| Compound | Space group | System | Method | Computed E_LUMO − E_HOMO [eV] | Total spin magnetic moment of the cell [μB] | Maximum site-projected spin moment [μB] |
|---|---|---|---|---|---|---|
| Ga4VO8 | C2/m | Co substituting for Ga (4-fold site), 1 in 8 | HSE06 | 1.925 | 4 | 2.530 |